rhombohedral LaAlO3 (R-3c, no. 167), nitrogen on the oxygen site adjacent to a vacancy on the lanthanum sublattice, lowest formation energy configuration for each q / DFT-HSE06 (remark: rough, as the host's stress is far from linear; the supercell may bias an open shell's anisotropy; its two charges lie on unlike sites or axes; it may have changed its form; not checked against measurements) / defect level E(+1/-3) − Ev in the most stable orientation, uniaxially stressed along [100] to +1% strain 2.001 eV